## CsH3F4 (R-3c)
r2SCAN meta-GGA results
remark: has imaginary modes; without LO-TO splitting
highest-frequency Γ mode without LO–TO splitting: 3201 cm-1

## lithium borohydride (Pnma), p-type conduction
HSE06 + SOC results
Seebeck coefficient at 300 K and a carrier concentration of 1e+18 cm⁻³: 659 μV/K
Seebeck coefficient at 300 K and a carrier concentration of 1e+19 cm⁻³: 462 μV/K
Seebeck coefficient at 300 K and a carrier concentration of 1e+20 cm⁻³: 278 μV/K
Seebeck coefficient at 300 K and a carrier concentration of 1e+21 cm⁻³: 156 μV/K

## RuSrTeO6 (P312)
r²SCAN and HSE06 results
wavenumber ν̃ of the most intense IR line: 397 cm-1
maximum IR mode intensity: 2629 km/mol
infrared intensity sum: 5451 km/mol
largest ωLO among the polar modes: 706 cm-1

## AuAsS (Pca2_1), at 600 K
r²SCAN+rVV10 results
50% thermal conductivity accumulation frequency: 36 cm-1
90% thermal conductivity accumulation frequency: 82 cm-1

## SnCuAsS4 (Imma), p-type conduction
r²SCAN + SOC results
remark: The undoped crystal's own electrons and holes change the coefficient by 10 μV/K or more up to 10¹⁸ per cm³ at 300 K, up to 10¹⁹ at 600 K and up to 10²⁰ at 900 K, and the second set's often at heavier doping and lower temperature too. Those values, of which some even have their sign reversed, hang on the gap, and on giving electrons and holes the same relaxation time. r2SCAN usually makes a gap too narrow. HSE06 gives these bands a gap of 0.66 eV
Seebeck coefficient at 600 K and a carrier concentration of 1e+18 cm⁻³: -65 μV/K
Seebeck coefficient at 600 K and a carrier concentration of 1e+19 cm⁻³: 188 μV/K
Seebeck coefficient at 600 K and a carrier concentration of 1e+20 cm⁻³: 303 μV/K
Seebeck coefficient at 600 K and a carrier concentration of 1e+21 cm⁻³: 126 μV/K

## Co2GeO3 (P-1)
r²SCAN+U results
root-mean-square displacement of cobalt atoms along a at 298 K: 0.093 Å
r.m.s. amplitude of vibration of cobalt parallel to the b axis at 298 K: 0.098 Å
rms thermal displacement of Co atoms parallel to c at 298 K: 0.081 Å
root-mean-square displacement of germanium atoms along a at 298 K: 0.077 Å
r.m.s. amplitude of vibration of germanium parallel to the b axis at 298 K: 0.095 Å
rms thermal displacement of Ge atoms parallel to c at 298 K: 0.084 Å

## YPdGa (Pnma)
r2SCAN meta-GGA results
root-mean-square displacement of gallium atoms along a at 298 K: 0.112 Å
r.m.s. amplitude of vibration of gallium parallel to the b axis at 298 K: 0.088 Å
rms thermal displacement of Ga atoms parallel to c at 298 K: 0.090 Å

## AlZnON (Pmc2_1), at 300 K
r2SCAN meta-GGA results
lattice thermal conductivity along the a axis within a single 100 nm grain: 16 W/(m K)
b-axis lattice thermal conductivity of a single 100 nm grain: 8.0 W/(m K)
phonon thermal conductivity in the c direction inside one 100 nm grain: 9.2 W/(m K)

## SrCo2F6 (P-31m), at 300 K
r²SCAN+U results
cutoff frequency for 50% of the phonon heat transport in 100 nm grains: 64 cm-1
cutoff frequency for 90% of the phonon heat transport in 100 nm grains: 175 cm-1

## MnMg2BiO6 (R3)
r²SCAN+U results
rms thermal displacement of O atoms parallel to c at 298 K: 0.078 Å
O RMS displacement ⊥ c at 298 K: 0.072 Å

## calcium hafnium sulfide (Pnma)
r2SCAN meta-GGA results
root-mean-square displacement of calcium atoms along a at 298 K: 0.094 Å
r.m.s. amplitude of vibration of calcium parallel to the b axis at 298 K: 0.128 Å
rms thermal displacement of Ca atoms parallel to c at 298 K: 0.114 Å
root-mean-square displacement of hafnium atoms along a at 298 K: 0.079 Å
r.m.s. amplitude of vibration of hafnium parallel to the b axis at 298 K: 0.081 Å
rms thermal displacement of Hf atoms parallel to c at 298 K: 0.086 Å

## silica (Cc)
r2SCAN meta-GGA results
electron Fröhlich parameter αe: 1.81
binding energy of the electron polaron: 191 meV
electron polaron mass: 0.79 m_0
average energy of the polar longitudinal-optic modes: 103 meV